r2SCAN+rVV10 gives a free-standing (100) film of 6 cation layers cut from antipolar orthorhombic (Pbca) HfO2 (indexed on a 10.0 × 5.2 × 5.0 Å cell, at -3% biaxial strain, bare) (remark: not checked against measurements; it may have no barrier to the lower form; only metastable) an interlayer spacing between cation layers 1 and 2 (numbered from the surface with the higher vacuum level) of 2.679 angstrom, an interlayer spacing between cation layers 2 and 3 (numbered from the surface with the higher vacuum level) of 2.759 angstrom, an interlayer spacing between cation layers 3 and 4 (numbered from the surface with the higher vacuum level) of 2.379 angstrom, an interlayer spacing between cation layers 4 and 5 (numbered from the surface with the higher vacuum level) of 2.734 angstrom and an interlayer spacing between cation layers 5 and 6 (numbered from the surface with the higher vacuum level) of 2.632 angstrom.
r2SCAN+rVV10 predicts that a free-standing (0001) La<sub>2</sub>O<sub>3</sub> slab (hexagonal, P-3m1) comprising 4 cation layers (Miller-indexed on a 3.9 × 3.9 × 6.1 Å cell, 2×2 surface supercell, 1 × (1 O → 2 Cl) on each face per 53 Å² cell) (remark: not checked against measurements; the film left that phase as it relaxed, and what it became depends on the search) has a mean interplanar spacing of cation planes 1 and 2 over both film surfaces, indexed from each surface inwards of 2.947 angstrom and a mean interplanar spacing of cation planes 2 and 3 over both film surfaces, indexed from each surface inwards of 3.252 angstrom.